Simulation summary

According to r2SCAN+rVV10, KSb2Se4 in P-1 has an elastic stiffness C24 of 4.1 GPa, an elastic stiffness C25 of 1.0 GPa, an elastic stiffness C26 of 0.5 GPa, an elastic stiffness C34 of -3.5 GPa, an elastic stiffness C35 of 3.7 GPa and an elastic stiffness C36 of -0.6 GPa.
At the r2SCAN+rVV10 level, GaTlCs$_{2}$Cl$_{6}$ in Fm$\bar{3}$m shows a mean atomic volume of 30.6 Å³ per atom.
At the r2SCAN level, Na2Li2NpO4 in C2/m shows an electron effective mass along [010] of 2.8 m_0, an electron effective mass in a direction tilted 6 degrees from the perpendicular to the ab plane of 7.0 m_0 and an electron m* at 6° relative to the a axis of 25 m_0.
According to r2SCAN, Sn$_{3}$CoSc in Cmmm has a bare conduction-electron plasma energy E$_{p}$ of 3.35 eV, a minimum unscreened plasma energy over polarizations of 2.03 eV, a lowest plasmon energy of 14.34 eV, a solar absorptance of an opaque sample of 48 %, a visible light transmittance of a 10 nm film of 21 % and a spectral extent of optical hyperbolicity of 0.00 eV.
According to r2SCAN, Hf2AuC in Cmcm has an incompressibility of 181 GPa.
At the r2SCAN level, Sr2Cu2CoO2S2 in I4/mmm shows an energy separation to the next valence band of the same spin of 0.02 eV.
According to HSE06, SnAlSbO$_{6}$ in P$\bar{3}$1c has a theoretical minimum direct band gap of 3.58 eV, a theoretical E$_{gap}$ with SO coupling of 3.57 eV and a theoretical E$_{g}$^dir (with SOC) of 3.59 eV.
At the HSE06 level, Y2BeAlBO7 in P21 shows a theoretical minimum direct band gap of 6.92 eV and a theoretical E$_{gap}$ with SO coupling of 6.84 eV.